Computed values

| Compound | Case | Theory | Remark | Result |
|---|---|---|---|---|
| reaction Ta(N(CH3)2)N* → TaN* + N(CH3)2* on N-terminated ε-TaN(10-11) | - | optB88-vdW//rev-vdW-DF2 | the same calculation in rev-vdW-DF2 missed its lab check | activation barrier from the adsorbed reactant 0.65 eV |
| clean Mo(110) | O atom (bonded to Mo, and to Mo of the surface) of intact adsorbed MoO2Cl2, coverage 0.89 per nm² | r2SCAN ΔSCF on r2SCAN+rVV10 geometries | its lab check passed, but had no case like this; partly dissociated, with a bond stretched by over 18%; at best metastable, as a reacted form is lower | core-level O 1s binding energy (from the Fermi level, calibrated to one measured line) 529.84 eV |
| gas-phase ion-pair formation e⁻ + Ru(C2Me2)(CO)4 → Ru(C2Me2)(CO)3⁻ + CO⁺ + e⁻ | C2Me2: 2-butyne | B2GP-PLYP-D3(BJ)//ωB97X-D3(BJ) | not checked against measurements | thermochemical threshold energy at 0 K 13.60 eV |
| gas-phase dissociative electron attachment e⁻ + ScMe3 → ScMe2⁻ + CH3 | - | B2GP-PLYP-D3(BJ)//ωB97X-D3(BJ) | not checked against measurements | thermochemical threshold energy at 0 K 2.09 eV |